Simulation summary

Crystal; Space group; System; Theory; Remark; Result
B19 WIr; -; -; r2SCAN; -; energy of fluorine adsorption with the regularized-restored SCAN (r²SCAN) functional -0.628 eV
Nb5GaSi2; I4/mcm; -; r2SCAN; -; net magnetization 0.0 μB/atom
Ag6ZnGa; P4/mmm; (113) surface; r2SCAN; -; electron work function 4.4 eV
NbMo2B4; Immm; -; r2SCAN; -; "mass density 7.92 g/cm^3; energy relative to competing phases 9 meV/atom; cohesive energy 6.68 eV atom⁻¹; DOS at the Fermi level 0.34 per eV per atom"
HfPd5; C2/m; -; r2SCAN+rVV10; -; enthalpy of formation -0.6 eV atom⁻¹
Cs3Co(NO2)6; Fm-3; -; r2SCAN+rVV10; -; B_0 25 GPa
Sr24Hf3VO32; P4/mmm; -; HSEsol; the magnetic order is undecided; "highest magnetic moment on any atom 0.80 Bohr magnetons; spontaneous magnetization 0.01 T"
BaCe2O4; Pnma; -; r2SCAN; -; "elastic shear modulus 45 GPa; Young's modulus of elasticity 117 GPa"